DFT results

tetragonal RuY4Zn3 [No. 123]
functional: r2SCAN
shear modulus μ: 38.4 GPa
tensile modulus: 98.3 GPa
Poisson's ratio: 0.28
theoretical density: 6.19 g/cc
hydrostatic bulk modulus: 73.8 GPa
universal anisotropy index (5G_V/GR + KV/KR − 6): 0.16

tetragonal Y5Zr4 [No. 139]
functional: r2SCAN
shear modulus μ: 22.4 GPa
tensile modulus: 58.8 GPa
Poisson's ratio: 0.31
theoretical density: 5.28 g/cc
hydrostatic bulk modulus: 52.7 GPa
universal anisotropy index (5G_V/GR + KV/KR − 6): 2.6

tetragonal AsCaFRu [No. 129]
functional: r2SCAN
shear modulus μ: 45.5 GPa
tensile modulus: 117 GPa
Poisson's ratio: 0.28
theoretical density: 5.88 g/cc
hydrostatic bulk modulus: 86.4 GPa
universal anisotropy index (5G_V/GR + KV/KR − 6): 0.58

tetragonal CrPdTi2 [No. 123]
functional: r2SCAN
shear modulus μ: 63.4 GPa
tensile modulus: 167 GPa
Poisson's ratio: 0.31
theoretical density: 7.18 g/cc
hydrostatic bulk modulus: 150 GPa
universal anisotropy index (5G_V/GR + KV/KR − 6): 0.01

monoclinic AgCs2H3 [No. 15]
functional: r2SCAN
shear modulus μ: 5.0 GPa
tensile modulus: 12.9 GPa
Poisson's ratio: 0.31
theoretical density: 4.00 g/cc
hydrostatic bulk modulus: 11.0 GPa
universal anisotropy index (5G_V/GR + KV/KR − 6): 0.77

tetragonal AsBaFe2P [No. 107]
functional: r2SCAN
shear modulus μ: 40.8 GPa
tensile modulus: 100 GPa
Poisson's ratio: 0.23
theoretical density: 5.77 g/cc
hydrostatic bulk modulus: 62.2 GPa
universal anisotropy index (5G_V/GR + KV/KR − 6): 0.23

rhombohedral LaMgPd4Sb2 [No. 166]
functional: r2SCAN
shear modulus μ: 27.7 GPa
tensile modulus: 76.2 GPa
Poisson's ratio: 0.37
theoretical density: 8.75 g/cc
hydrostatic bulk modulus: 98.3 GPa
universal anisotropy index (5G_V/GR + KV/KR − 6): 0.66

Sr2La2Cu3FeO10 [Pbam]
functional: r2SCAN+U
shear modulus μ: 68.8 GPa
tensile modulus: 178 GPa
Poisson's ratio: 0.30
theoretical density: 6.35 g/cc
hydrostatic bulk modulus: 144 GPa
universal anisotropy index (5G_V/GR + KV/KR − 6): 0.48